DFT results

formula & case & theory & remark & log10 of the defect diffusion coefficient in cm²/s for charge state +2 at 100 °C & log10 of the defect diffusion coefficient in cm²/s for charge state +2 at 200 °C & log10 of the defect diffusion coefficient in cm²/s for charge state +2 at 300 °C & log10 of the defect diffusion coefficient in cm²/s for charge state +2 at 400 °C \\
\hline
O vacancy in low-density a-InGaZnO4 (density 4.75 g/cm³) & 168-atom sample no. 7 & r2SCAN + transition-state theory & a learned potential made the glass; not checked against measurements & -22.3 & -18.1 & -15.5 & -13.7 \\